{"compound": "bare W(110) surface", "system": "reaction [C4H9S]* + MoO2Br2 → Br* + [C4H9S]MoO2Br* at a full inhibitor layer of butanethiol (bound by BuSH → C4H9S* + ½ H2; 6.1 per nm²), less one molecule per cell,, 1.48 nm² cell, gas at 10 Pa", "method": "transition-state theory on r2SCAN+rVV10", "remark": "not checked against measurements; from a constrained structure, not a true saddle; the reference layer relaxed to a lower form; the top may be a constrained point on the way into the layer; with estimated vibrations", "log10 of the reverse rate constant in s⁻¹ at 400 °C": -11.4, "log10 of the reaction probability per impingement at T = 400 °C": -1.9}